## polar orthorhombic HfO2 (Pca2_1, no. 29), C-C pair (C(O)–C(O)), charge -2, at a 3-fold site of O and a 4-fold site of O, C1 symmetry, atom: one of the defect's two C, with 1 C, 4 Hf and 1 O as neighbours
DFT (r2SCAN) results
highest single-atom vibrational wavenumber with all other atoms frozen: 824 1/cm
Einstein-oscillator wavenumber ν̃_E for one atom vibrating along its second-stiffest axis in an otherwise rigid lattice: 684 1/cm
lowest principal Einstein frequency of the atom with the rest of the lattice held fixed: 439 1/cm

## rutile (TiO2), H-Al pair (H(i)–Al(Ti)), charge -1, spin 1/2, about C1 symmetry, nucleus: Ti with 6 O at 1.87 to 2.05 Å, 2.89 Å from the atom with the most spin
DD-PBE0 on HSE06 geometries results
integrated spin magnetization in the atom's Voronoi volume: 0.095 electrons

## a free-standing (111) film of 5 cation layers cut from polar orthorhombic (Pca21) Hf0.5Zr0.5O2, polar axis c, Hf and Zr in alternate planes, with 4 HF taken up on each face per 45 Å² cell
r2SCAN+rVV10 results
remark: not checked against measurements
mean bond length of F bound to 3 cations inside the film: 2.28 Å
mean q_Bader of F (3 cation neighbours, interior of the film): -0.81 e

## bare ZrN(100), etch step *NH2 + *NH → *N + NH3(g) (NH3 forming from NH2 and a neighbouring NH; once the site has reacted with 3 HCl), 1.36 nm² cell
rev-vdW-DF2//r2SCAN+rVV10 results
remark: not checked against measurements; its electronic state is in doubt; the initial surface may have a lower form
ΔE to the separated products: 0.49 eV
reaction energy excluding product desorption: -0.79 eV

## clean Rh(111) single-crystal surface, ordered monolayer of the thiol C10H5F17S (R-SH → RS* + ½ H2, R = 1H,1H,2H,2H-perfluorodecyl)
optB88-vdW on rev-vdW-DF2 geometries results
remark: not checked against measurements; a small difference, which magnifies errors
reaction energy ΔEr per molecule inserted into the monolayer (from 2.30 to 2.68 molecules/nm², negative if downhill): -3.6 eV
reaction energy ΔEr per molecule inserted into the monolayer (from 2.68 to 3.22 molecules/nm², negative if downhill): -3.1 eV

## MoN (Pnma, no. 62), Ga diffusion via vacancies, on the Mo site, paired with a V_Mo, axes b < c < a, rich limits from the pure elements or spontaneous vacancy formation, competing phases ignored
PBEsol on r2SCAN geometries results
remark: the same calculation in r2SCAN missed its lab check; the perfect host can distort, which makes this less sure; a structure wasn't relaxed in its final electronic state; diffusion in real samples may be far faster
Mo-rich activation energy for diffusion via equilibrium vacancies: 3.96 eV
N-rich activation energy for diffusion via equilibrium vacancies: 2.89 eV

## NH3* dissociation to NH2* + H* on O/Ir(111) with 9.7 O atoms/nm², surface cell area 1.03 nm²
rev-vdW-DF2 results
remark: this method missed its lab check on clean surfaces' barriers; the layer rearranges into a higher form than its reference, and a lower one may exist; the barrier may be too high, as the path starts above the reactants' lowest state; the search may have missed a lower arrangement of the layer
energy barrier for the surface reaction from the adsorbed initial state: 1.88 eV
reverse reaction barrier with respect to separately adsorbed products: 0.40 eV

## (2×2)-O_hcp/Ru(0001) at θ_O = 0.25, surface Ru atom (bonded to 9 Ru, and to N of the adsorbate; 1.1 Å below the adsorbate-free surface's top heavy atom) beside reacted SiH3(NEt2) (split into C4H11NSi (on O and Ru) and 2 × H (on Ru)), θ = 0.99 nm⁻²
RPBE ΔSCF on r2SCAN+rVV10 geometries results
remark: its lab check passed, but had no case like this; other products may be lower
Ru 3d5/2 BE (vs. EF, one-point calibration to experiment): 279.94 eV
ΔBE(Ru 3d5/2) vs. the substrate peak: -0.05 eV